First-principles data

| crystal | symmetry | system | theory | calculated band gap [eV] | experiment |
|---|---|---|---|---|---|
| CdO₆Sn₅ | - | two-dimensional (2D) nanosheet | LDA | 1.5 | - |
| O₆Pb₂TiZr | Pmm2 | (001) plane strained biaxially by +1.5%, remaining dimensions unchanged | PBE0 | 4.1 | - |
| CuC4N6 | P42/mnm | on the lattice of MnC4N6 | SCAN+rVV10 | 1.8 | - |
| C₂H₆Hg | P2₁/c | lattice parameters set to C₂H₆Zn values | DD-RSH-CAM | 6.6 | - |
| Ge₂MoSi₄Ti₂ | C222 | -0.75% (100) biaxial strain | r²SCAN-L | 0.0 | - |
| GaPt₃Y₄ | Pmm2 | -1% (001) biaxial strain | HISS+SOC | 0.0 | - |
| MoO₃Sr | Imma | -0.8% (001) biaxial strain | r²SCAN | 0.0 | - |
| C₄H₃BrN₂ | P2₁/c | - | DD-PBE0 | 5.9 | - |
| S₅SeSn₄Te₂ | P1 | - | HSE06+D3(BJ) | 0.4 | - |
| N₂STi₂ | Cmc2₁ | under uniaxial strain of +2% in the [001] direction | HISS | 2.5 | - |
| S₆SnTaTi | R3 | - | HSE06+D3(BJ) | 0.0 | - |
| S₂Se₄TaW₂ | P3m1 | - | rVV10 | 0.0 | - |
| LuZrN2 | P4/mmm | - | HSE06 | 0.0 | - |
| wurtz-stannite Cu₂GeSe₄Zn | - | +1.6% (100) biaxial strain | r²SCANh | 0.8 | unstrained Cu2GeSe4Zn (phase not stated): band gap 1.6 eV (direct) |
| CdHg5S2Se4 | P1 | - | mBJ | 0.5 | - |
| B₂Ce₃N₃Ni₂ | I4/mmm | (001) plane strained biaxially by +1%, remaining dimensions unchanged | HISS | 0.0 | - |